At the PET-MAD-S 1.6 (machine-learned potential) level, monoclinic Cu4ZrSnS6 in Cm, #8 (remark: doubtful: the cell and its end members may not have kept one structure) shows an enthalpy of mixing ΔH_mix from the Imm2 end members Cu2SnS3 and Cu2ZrS3 of 44.67 meV atom⁻¹.